Vanadium (V, which isn't a vacancy) on Mg's site in MgO (space group Fm-3m) (charge 0, spin 3/2, about Oh symmetry) was studied in DD-PBE0 on HSE06 geometries, where its sum of Mg atomic spin populations equals 0.04 electrons, its sum of O atomic spin populations equals 0.27 electrons and its sum of V atomic spin populations equals 2.69 electrons.

Within r2SCAN on HSE06 geometries, interstitial Mg in diamond cubic Si (space group Fd-3m) (charge +1, spin 1/2, about Td symmetry) (remark: probably depends on the cell's size; sensitive to the k-mesh) is found to have a sum of Mg atomic spin populations of 0.10 electrons and a sum of Si atomic spin populations of 0.90 electrons.